Formula	Symmetry	Case	Theory	Remark	Result
hexagonal AlCTi<sub>2</sub>	P6<sub>3</sub>/mmc, no. 194	Be atom occupying a C lattice site	r2SCAN	-	Bader charge on Be -0.88 e; atomic magnetic moment of beryllium 0 μ_B; relaxation volume ΔV<sub>rel</sub> 8.3 Å^3; shortest Be-Ti interatomic distance 2.23 Å
trisilylamine adsorbed on chlorinated rutile TiO2(110), with 2.6 terminal Cl and 2.6 bridging Cl per nm²	-	coverage 0.87 per nm², intact	r²SCAN+rVV10	at best metastable, as a reacted form is lower in r2SCAN+rVV10	surface preparation energy (distortion to the adsorption geometry) 0.14 eV; adsorbate distortion energy 0.11 eV; adsorbate-surface interaction energy relative to the deformed fragments -1.19 eV; adsorption energy contribution from nonlocal vdW correlation -0.54 eV
gaseous FeCl3	-	name: iron trichloride	binary-encounter-Bethe (BEB) theory on G0W0 levels//ωB97X-D3(BJ)	not checked against measurements	total electron-impact ionization cross section at the peak 13.0 Å²; electron energy at which the ionization cross section peaks 75 eV
α-cristobalite SiO<sub>2</sub>(101) slab bearing 4.9 single silanols (≡Si-OH) per square nanometer of surface	-	band of the Si-O stretch of OH bonded to Si (mixed with the bend of OH bonded to Si; one mode per cell) at the reacting site after the step O-Hf(OMe)3* → O-HfH(OMe)2* + H2C=O (earlier: Hf(OMe)4 monomer binds at O-H and loses OMe as MeOH), 1.6 nm² cell	PBEsol	not checked against measurements; another conformer than in r2SCAN+rVV10; the product may have lower forms; rough, from few k-points	IR band intensity per simulation cell (sum over both field directions parallel to the surface) 130 km/mol
vacant O site near the interface of orthorhombic-phase Hf<sub>0.5</sub>Zr<sub>0.5</sub>O<sub>2</sub>(100) on amorphous SiO<sub>2</sub>	-	1.8 Å into the amorphous SiO2 from interface 1, total charge 0, reaction: Si-Si + HF → Si-F + H-Si	r2SCAN	one path at one site in one model; an end point may not be fully relaxed; may include a change elsewhere in the stack; not checked against measurements	energy of the initial state with respect to the neutral site plus free HF -0.49 eV; E<sub>TS</sub> − E(site⁰) − E(HF, gas) 1.14 eV
the reaction Hf(NH2)F* → Hf(NH)F* + H* on Hf/N-terminated HfN(100)	-	-	RPBE//rev-vdW-DF2	the barrier may be too low, as DFT didn't follow the whole path	E<sub>a</sub> from the adsorbed reactant 0.89 eV
hydroxylated β-Ga2O3(010), with 5.8 terminal OH and 5.8 bridging OH per nm²	-	reaction O-H* + WF6 → O-WF5* + HF (first ligand exchange), 1.37 nm² cell	rev-vdW-DF2//r²SCAN+rVV10	not checked against measurements	reaction energy from separated reactants to separated products -0.35 eV; reaction energy at the most stable site found, from separated reactants to separated products -0.73 eV; reaction energy ΔE, separated reactants → adsorbed products (before desorption) -0.85 eV; desorption energy of the gaseous product 0.49 eV
elementary step CN* → C* + N* on CoSi<sub>2</sub>(110) (Co/Si-terminated)	-	-	RPBE//rev-vdW-DF2	-	E<sub>a</sub> from the adsorbed reactant 1.48 eV
P on Ta's site in amorphous Ir45Ta55	-	mean over sites	RPBE on r²SCAN geometries	the same calculation in r2SCAN missed its lab check; a learned potential made the glass; only 1 site gave a value; sites were chosen for an easy hop of the host's atom	activation energy offset from tantalum self-diffusion by vacancy hopping (migration energy difference minus vacancy binding energy) 0.47 eV
a free-standing (010) film of 6 cation layers cut from monoclinic (P21/c) Hf0.5Zr0.5O2	-	Hf and Zr in alternate planes, with 1 × (3 O replaced by 2 N) on each face per 27 Å² cell	HSE06 on r²SCAN+rVV10 geometries	this method missed its lab check; the k-mesh can miss a band edge	depth of the bulk valence band maximum below the higher of the two surface vacuum levels 6.82 eV
aqueous cleavage of the Ge-Si bond of GeH2-Si on an edge of a ten-atom cage cut from silicon and capped with H, as on a (100) face, with Si elsewhere (a cluster model of SiGe) by water	-	3 further explicit waters, in pure water, direct path with no adduct	ωB97M-V/C-PCM//B3LYP-D4	this method missed its lab check	Gibbs free energy of the reactant complex relative to the separated reactants at 25 °C 27.6 kJ/mol; free energy at 25 °C of the bond-cleaved intermediate with a new group on the centre, relative to the isolated reactants 174.3 kJ/mol; Gibbs energy ΔG of the post-reactive complex relative to the reactants at infinite separation (25 °C) 55.9 kJ/mol
uncovered (110) face of tantalum	-	F atom (in F3Si; bonded to Si, and to Ta of the surface; one of 2 alike) of reacted SiF4 (split into F3Si (on Ta) and F (on Ta)), coverage 0.81 per nm²	r²SCAN ΔSCF on r²SCAN+rVV10 geometries	its lab check passed, but had no case like this; other products may be lower	binding energy of the F 1s photoemission line (zero at the Fermi level, calibrated using one measured line) 685.87 eV
bare (110)-oriented NiAl surface	-	ordered monolayer of the carboxylic acid C13H23F3O2 (R-COOH → RCOO* + ½ H2, R = 12,12,12-trifluorododecyl), 3.46 molecules per nm², 2 per cell	rev-vdW-DF2	not checked against measurements	average reaction energy per adsorbate (uncoated surface and gas as reference, negative = favourable) -2.46 eV; reaction energy per unit area relative to the uncoated surface and gas-phase molecules (negative = favorable) -8.5 eV/nm²; work function of the bare surface 4.89 eV
clean silicon (111) surface with a 2×2 array of adatoms	-	reaction Si3H8(g) → Si3H7* + H* (dissociative adsorption; Si3H7 goes to the Si rest atom and H to the Si adatom) at an adatom and the nearest rest atom (bare Si and bare Si), 1.54 nm² cell	RPBE//r²SCAN+rVV10	not checked against measurements	binding energy before reaction (negative if bound) 0.25 eV; ΔE<sub>rxn</sub> from the separated reactants to the product -1.18 eV
diffusion of Mo along a Σ9 (114)[1-10] symmetrical tilt grain boundary in body-centred cubic W	-	-	r2SCAN	this method missed its lab check	migration energy of the Mo–vacancy pair on W sites along [1-10] 2.02 eV; migration energy of the Mo–vacancy pair on W sites along [22-1] 2.02 eV; barrier to molybdenum migration by an interstitial or interstitialcy mechanism along [1-10] 0.85 eV; barrier to molybdenum migration by an interstitial or interstitialcy mechanism along [22-1] 1.55 eV
gas-phase proton-transfer reaction Mo(OH)F<sub>5</sub> + H<sub>2</sub>O → Mo(OH)<sub>2</sub>F<sub>4</sub> + HF	-	-	transition-state theory with Eckart tunneling on ωB97M-V//ωB97X-D3(BJ)	this method missed its lab check on rates	log10 of the high-pressure-limit rate constant (cm³ molecule⁻¹ s⁻¹) at 100 °C -21.9; log10 of the high-pressure-limit rate constant (cm³ molecule⁻¹ s⁻¹) at 200 °C -20.4; log10 of the high-pressure-limit rate constant (cm³ molecule⁻¹ s⁻¹) at 300 °C -19.4; log10 of the high-pressure-limit rate constant (cm³ molecule⁻¹ s⁻¹) at 400 °C -18.6
polar Pca2₁ phase of Hf<sub>0.5</sub>Zr<sub>0.5</sub>O<sub>2</sub> with 12.5 cat.% Sc and 6.25 cat.% Mo	-	stress-free, one quasi-random Hf13Zr13Sc4Mo2O64 cell, uniform polarization reversal through the tetragonal structure	r²SCAN+rVV10	-	volume per cation site at the transition state 33.63 Å^3; theoretical energy gap (at the transition state) 2.3 eV
HCHO* → HCO* + H* on Ru(0001) with 1.3 2,3-dimethylbutadiene molecules per nm² preadsorbed	-	1.59 nm² cell, dmbd: 2,3-dimethylbutadiene	harmonic transition-state theory on RPBE//rev-vdW-DF2	-	decadic logarithm of the forward rate coefficient in s⁻¹ at 200 °C 12.8; decadic logarithm of the forward rate coefficient in s⁻¹ at 300 °C 12.9; decadic logarithm of the forward rate coefficient in s⁻¹ at 400 °C 13.0
amorphous In-Zn oxide (In:Zn = 1:2)	-	Zn atom (bonded to 3 O; to 4 O without the defect; 2.71 Å from the defect) at an O vacancy (charge 0; the missing O was bonded to 1 In and 3 Zn; nearest metals Zn at 1.7 Å, In at 2.4 Å, Zn at 2.4 Å, Zn at 2.7 Å and Zn at 3.0 Å)	r2SCAN	not checked against measurements; a learned potential made the glass; with the core hole its sign may differ	initial-state Zn 1s core-level binding energy shift relative to the Zn average in the defect-free film 0.73 eV; initial-state Zn 1s core-level binding energy shift relative to the same atom in the defect-free structure 0.62 eV
amorphous oxide with a metal composition of In:Ga:Zn = 2:1:3	-	O atom (of a hydroxyl; neighbours In at 2.16 Å (which has 6 O), Zn at 2.21 Å (5 O), In at 2.27 Å (6 O); H at 0.993 Å; 0.99 Å from the defect) at interstitial H (charge -1; as a hydroxyl; nearest metals Zn at 2.4 Å, Ga at 2.4 Å, In at 2.6 Å, In at 2.8 Å and Zn at 3.0 Å)	HSE06 ΔSCF on r²SCAN geometries	a learned potential made the glass; metals trap two of the electrons, and in HSE06 such forms are almost never as stable as charge +1; without the cell's charged background, about 0.2 eV higher per unit of positive charge	O 1s core-level shift (CLS) from the mean O binding energy in the pristine film 1.01 eV
initially bare Nb(110), after adsorbing 6.5 I per nm²	-	reaction 1/2 I2(g) → I(surface), 0.92 nm² cell	RPBE//r²SCAN+rVV10	r2SCAN+rVV10 missed its lab check	ΔE<sub>r</sub> averaged over coverage from 0 to this value -2.07 eV; mean energy change of the reaction on going from 4.3 nm⁻² to this coverage -1.52 eV
gaseous TiClBr3	-	name: tribromochlorotitanium	G0W0@ωB97X-D3(BJ)//ωB97X-D3(BJ)	not checked against measurements	negative of the energy of occupied level 1 relative to vacuum, counted from the highest, degenerate levels grouped 10.8 eV; negative of the energy of occupied level 2 relative to vacuum, counted from the highest, degenerate levels grouped 11.0 eV; negative of the energy of occupied level 3 relative to vacuum, counted from the highest, degenerate levels grouped 12.0 eV; negative of the energy of occupied level 4 relative to vacuum, counted from the highest, degenerate levels grouped 12.5 eV; negative of the energy of occupied level 5 relative to vacuum, counted from the highest, degenerate levels grouped 12.8 eV; negative of the energy of occupied level 6 relative to vacuum, counted from the highest, degenerate levels grouped 12.9 eV
the reaction Rh(CH2CHCHCH2)(Cp)* → Rh(CH2CHCHCH2)* + (Cp)* on Rh(211) precovered with 1.7 (Cp) per nm²	-	1.78 nm² cell	harmonic transition-state theory on optB88-vdW//rev-vdW-DF2	the same calculation in rev-vdW-DF2 missed its lab check on clean surfaces' barriers; the layer rearranges into a higher form than its reference, and a lower one may exist; the search may have missed a lower arrangement of the layer; may be too fast, as any rise to the separated fragments isn't counted	decadic logarithm of the forward rate coefficient in s⁻¹ at 200 °C 11.2; decadic logarithm of the forward rate coefficient in s⁻¹ at 300 °C 11.6; decadic logarithm of the forward rate coefficient in s⁻¹ at 400 °C 11.8; log10(s<sub>r</sub>) at 300 °C, with s<sub>r</sub> the reactive sticking coefficient without blocking by the layer 0.0
extra Mn atom in organosilicate glass (SiCOH), CH<sub>2</sub> bridge fraction 25%	-	charge +2, Fermi level at mid-gap, mean over cells' lowest sites	r²SCAN+rVV10 on r²SCAN geometries	not checked against measurements; the glass is a bond-switching model	E<sub>sol</sub> (ref. bulk Mn) 3.12 eV; solution energy (atomic Mn reference) -0.34 eV
non-crystalline In-Zn oxide of metal composition In:Zn = 1:3	-	O atom (bonded to 1 In and 3 Zn; 3.24 Å from the defect) at an O vacancy with one H 3.4 Å away (charge -1; as H on metal; the missing O was bonded to 4 Zn; the metals nearest to the vacant site are In at 1.8 Å, Zn at 1.9 Å, Zn at 1.9 Å, Zn at 2.7 Å and Zn at 3.1 Å)	HSE06 on r²SCAN geometries	such values missed their lab check; a learned potential made the glass; it may ionize in a larger cell; metals trap two of the electrons, and in HSE06 such forms are almost never as stable as charge +1	¹⁷O C_Q 3.22 MHz
corundum (Al<sub>2</sub>O<sub>3</sub>)	-	C-Ga pair (C<sub>O</sub>–Ga<sub>Al</sub>), charge -1, spin 1/2, about C1 symmetry, nucleus: O with 3 Al at 1.85 to 1.93 Å and 1 Ga at 1.94 Å, 3.01 Å from the atom with the most spin	HSE06	-	p-orbital spin population in the atom's PAW sphere 0.011 electrons
wurtzite-structure ZnO containing 16.7 at.% sodium and 16.7 at.% yttrium relative to total cations	-	stress-free, one quasi-random Zn32Na8Y8O48 cell, single domain	LDA	not checked against measurements	second-order elastic constant C11 132 GPa; second-order elastic constant C12 86 GPa; second-order elastic constant C13 74 GPa; second-order elastic constant C33 140 GPa; second-order elastic constant C44 31 GPa
4H-CSi	-	Mg-C pair (Mg<sub>Si</sub>–C<sub>i</sub>), on the quasi-cubic site of Si, net spin 1 μB at charge +1 and 0 μB at charge 0, in a metastable form at charge +1	HISS + one-dimensional multiphonon theory with HSE06 coupling	from an extrapolated curve; near or past the s-wave limit, so it only shows fast capture; such values missed their lab check badly, and real capture can be far faster	direct NMP hole capture cross section, 300 K, charge state 0 4.5e-14 cm²
4H-SiC(0001)/Al<sub>2</sub>O<sub>3</sub> interface structure	-	O vacancy (charge +2; 2.9 Å into the amorphous Al2O3 from the interface at the Si face (0001) of 4H-SiC; nearest its centre are Al at 2.2 Å, O at 2.3 Å and Al at 2.4 Å) in a stack	PBEsol on HSE06 geometries	atoms' shifts narrowly missed their lab check; one small model of the interface; includes a wider rearrangement of the stack; atoms move off their sites	defect-induced ΔE<sub>B</sub>(O 1s) (initial state, one atom 3.2 Å from the defect center, 3rd highest of 3 distinct values there) 0.22 eV; defect-induced ΔE<sub>B</sub>(O 1s) (initial state, one atom 3.2 Å from the defect center, 2nd highest of 3 distinct values there) 0.34 eV; defect-induced ΔE<sub>B</sub>(O 1s) (initial state, one atom 3.2 Å from the defect center, highest of 3 distinct values there) 0.72 eV; defect-induced initial-state O 1s core-level shift for one atom 3.3 Å from the defect center 0.42 eV
InP(110) surface, no adsorbates or surface termination groups	-	reaction H2O → OH* + H* (dissociative adsorption), 1.47 nm² cell	transition-state theory on HSE06-D3(BJ)//r²SCAN+rVV10	r2SCAN+rVV10 missed its lab check on barriers	log₁₀ of the rate of crossing the barrier from the gas, per free site, in s⁻¹, at p = 1 Torr and T = 200 °C -4.8; log₁₀ of the rate of crossing the barrier from the gas, per free site, in s⁻¹, at p = 1 Torr and T = 300 °C -3.5; log₁₀ of the rate of crossing the barrier from the gas, per free site, in s⁻¹, at p = 1 Torr and T = 400 °C -2.6; log10 of the surface reaction rate constant in s⁻¹, starting from the adsorbed state, at 100 °C -7.7; log10 of the surface reaction rate constant in s⁻¹, starting from the adsorbed state, at 200 °C -3.4; log10 of the surface reaction rate constant in s⁻¹, starting from the adsorbed state, at 300 °C -0.6
B1 MgO	-	Os atom occupying a Mg lattice site, net spin 1 μB at charge +1 and 0 μB at charge 0	HISS	such values missed their lab check	vertical emission energy for radiative capture of an electron by the defect in charge state +1 2.33 eV; vertical optical ionization energy, electron to the conduction band, initial charge state 0 4.84 eV; vertical emission energy for radiative capture of a hole by the defect in charge state 0 2.97 eV; vertical photoionisation energy for hole release from charge state +1 5.48 eV
reaction H<sub>2</sub>O* → OH* + H* on Ir(111) precovered with 1.9 hfac per nm²	-	1.61 nm² cell, hfac: hexafluoroacetylacetonate	rev-vdW-DF2	the layer rearranges into a higher form than its reference, and a lower one may exist	d(O–H) at the transition state for the bond being cleaved 1.46 Å; TS imaginary mode frequency with a frozen slab (absolute value) 1019 cm⁻¹; q<sub>Bader</sub>(ads) at the TS -0.15 e; ZPE correction to the forward barrier -0.19 eV